NH2NH* on CH2CHCH2-precovered Ru(0001), 2.9 CH2CHCH2 nm⁻², slab cell with a surface area of 1.02 nm²
functional: rev-vdW-DF2
minimum bond length from adsorbed-species nitrogen to surface ruthenium: 2.13 Å
N–H bond length in the adsorbate: 1.03 Å
internal N-N bond length of the adsorbate: 1.45 Å

the reaction O3* → O2* + O* on Rh(211) precovered with 1.7 (Cp) per nm², 1.78 nm² cell
functional: optB88-vdW//rev-vdW-DF2
remark: the same calculation in rev-vdW-DF2 missed its lab check on clean surfaces' barriers; the search may have missed a lower arrangement of the layer; no saddle was found on the path
apparent activation energy along the proposed path, relative to the reactant in the gas phase: -3.35 eV

hexagonal GaN, pair made of a Si substitutional on Ga and interstitial N, charge +1, spin 1/2, about Cs symmetry, nucleus: N with 1 N at 1.35 Å and 2 Ga at 1.90 Å, part of the defect and with the most spin
functional: hybrid DFT (HSE06)
p contribution to the site's PAW-sphere spin magnetisation: 0.459 electrons

bare (110)-oriented surface of rutile-structured SnO2, C atom (in C9H17HfN2; bonded to H, 2 C and Hf; one of 5 alike) of reacted HfCp(NMe2)3 (split into C9H17HfN2 (on O) and C2H6N (on Sn)), surface coverage 0.78 nm⁻²
functional: r2SCAN ΔSCF on r2SCAN+rVV10 geometries
remark: not checked against measurements; other products may be lower
C 1s XPS chemical shift vs. C bonded to H, 2 C and Hf in the free HfCp(NMe2)3 molecule: 0.85 eV
initial-state part of the C 1s shift (relative to C bonded to H, 2 C and Hf in gaseous HfCp(NMe2)3): 1.82 eV
ΔE_FS, final-state contribution to the C 1s BE shift relative to C bonded to H, 2 C and Hf in gaseous CpHf(NMe2)3: -0.97 eV

monoclinic ZrO2 (space group P21/c), Co substitutional on Zr, charge +1, spin 2, about C1 symmetry, nucleus: Co with 6 O at 1.73 to 2.19 Å, part of the defect and with the most spin
functional: r2SCAN on HSE06 geometries
remark: a lower, rearranged state exists; the ground state is unsure
Voronoi spin population of the atom: 2.383 electrons

bare TiN (100) substrate, O atom (bonded to C, and to Ti of the surface; one of 2 alike) of intact adsorbed RuCpEt(CO)2, surface coverage 0.86 nm⁻²
functional: r2SCAN+rVV10
O-C bond distance: 1.23 Å
oxygen–titanium bond distance to the surface: 2.13 Å
height z (z = 0 at the top heavy atom of the adsorbate-free surface): 2.1 Å

breakdown of Co(PF3)3 already adsorbed on cobalt (0001) into Co(PF3)2* and PF3*
functional: rev-vdW-DF2
Co-F separation at the saddle point for the dissociating bond: 2.64 Å
abs(ν_imag) at the TS, rigid slab: 41 1/cm
net Bader charge of the adsorbate at the transition state: -0.29 e
ΔE_ZPE‡ for the forward reaction: -0.02 eV

C (space group Fd-3m), pair made of Be on a lattice site and a C vacancy, spin state with total moment 2 μB for defect charge -2 and 1 μB for defect charge -3
functional: HSE06 + one-dimensional multiphonon theory
remark: an unsure charge correction; from an extrapolated curve; the repulsion is overstated; such values missed their lab check badly, and real capture can be far faster
direct non-radiative multiphonon capture cross-section for electrons at 300 K, defect initially in charge state -2: 2.8e-22 cm²
direct non-radiative multiphonon capture cross-section for electrons at 150 K, defect initially in charge state -2: 4.4e-24 cm²
direct non-radiative multiphonon capture cross-section for electrons at 450 K, defect initially in charge state -2: 2.3e-21 cm²
electron trapping coefficient at 300 K via direct multiphonon emission, trap charge state -2 prior to capture: 4.7e-15 cm³/s
activation energy of the electron capture cross-section near 300 K, charge state -2: 0.14 eV

Ruddlesden-Popper Sr5Ti4O13 with Sr-site Ca substitution (x = 1/2 per formula unit), stress-relaxed, space-group P1, aristotype Ruddlesden-Popper axes labelled so that a ≤ b
functional: PBEsol on r2SCAN+rVV10 geometries
remark: not checked against measurements
average a-axis dynamical effective charge of titanium: 7.14 e
average Z*_bb(Ti): 7.11 e
average Born effective charge of Ti along the c axis: 6.40 e
average a-axis dynamical effective charge of oxygen: -3.15 e
average Z*_bb(O): -3.14 e
average Born effective charge of O along the c axis: -2.99 e

amorphous ternary oxide containing indium and gallium in a mole ratio of 2 to 1, O atom (bonded to 3 In; 3.01 Å from the defect) at an O vacancy holding one H (charge -1; as H on metal; the missing O was bonded to 1 In and 2 Ga; nearest metals In at 1.7 Å, Ga at 1.9 Å, Ga at 2.4 Å, In at 3.2 Å and Ga at 3.4 Å)
functional: LAK on r2SCAN geometries
remark: such values missed their lab check; a learned potential made the glass; it may ionize in a larger cell; metals trap two of the electrons, and in HSE06 such forms are almost never as stable as charge +1
¹⁷O quadrupole coupling C_Q (eQV_zz/h): 5.36 MHz

gaseous MoCl5(hmds)⁻, doublet, anion of: (bis(trimethylsilyl)amido)pentachloromolybdenum
functional: ωB97X-D3(BJ)
vibrational zero-point energy: 6.530 eV

α-quartz-type SiO2(10-10) with a vicinal silanol density of 7.6 per nm², Cl atom (bonded to B; accepting an H bond from O; one of 3 alike) of intact adsorbed BCl3, surface coverage 0.76 nm⁻²
functional: r2SCAN+rVV10
Cl-B bond distance: 1.85 Å
d(H···A) of the H-bond accepted from O: 2.20 Å
height z (z = 0 at the top heavy atom of the adsorbate-free surface): 2.1 Å